First-principles data

| formula | system | theory | remark | passivation reaction energy (negative if exothermic) exchanging atoms with α-rhombohedral B and Si (Fermi level at mid-gap of Si0.5Ge0.5) [eV] |
|---|---|---|---|---|
| Si dangling bond (backed by three O) with B in place of the Si near the interface of SiO2 on Si0.5Ge0.5(001) strained to Si | 3.2 Å from interface 2 on the amorphous SiO₂ side | HISS | one site in one model; not checked against measurements | -1.00 |